Computed values

Ti3Ta6MoW2 in Immm; PBEsol; longitudinal sound speed in the polycrystalline material: 4.603 km s⁻¹; S-wave velocity of the polycrystalline material: 2.321 km s⁻¹; Debye temperature (elastic): 302.8 K
Cu2CdTiS4 in I-42m, -1.5% [100] uniaxial strain, lateral dimensions fixed; PET-OMat-S (machine-learned potential); elastic strain energy: 1.286 meV atom⁻¹; uniaxial stress (tension positive): -1.366 GPa
Sb3GaN4 in P3m1; HSE06; calculated energy band gap: 0.00 eV
Li2MgCdSb2 in P-4m2; HSE06; calculated energy band gap: 1.59 eV
V5Ge in Cmmm, at 15 GPa; AM05; density of states within about 0.2 eV of the Fermi energy: 0.867 states/eV per atom
La5In in P4/mmm; SevenNet-0 (machine-learned potential) (remark: doubtful: it relaxed to a cell whose proportions differ from the given one's by over 8%); formation energy per atom: -0.17 eV per atom
HfTiSe2Te2 in P3m1, +2% biaxial strain in the (0001) plane, other dimensions held; optB88-vdW; density of states within about 0.2 eV of the Fermi energy: 0.290 states/eV per atom; elastic strain energy: 6.993 meV atom⁻¹; mean in-plane normal stress in the tension-positive convention: 2.136 GPa
Sc2S2O6ClF in Pm; r2SCAN (remark: doubtful); electron band mass: 1.99 mₑ
CoIrPt8 in P4/m; HSEsol (remark: doubtful); excess enthalpy over a mechanical mixture of I4/m CoPt4 and I4/m IrPt4: -10.87 meV atom⁻¹
ordered Cd0.25Hg0.75Te in Amm2, +3.6% shear, axes [001] and [100]; Stillinger-Weber (force field); lowest optical phonon frequency at Γ (imaginary shown as negative): 39.60 1/cm
Y2PtZn in P4/mmm; MACE-MPA-0 (machine-learned potential); lowest optical phonon frequency at Γ (imaginary shown as negative): 71.86 1/cm
Ti4MoPd3 in P4/mmm; r2SCAN+SOC; mean atomic volume: 15.6 Å³/atom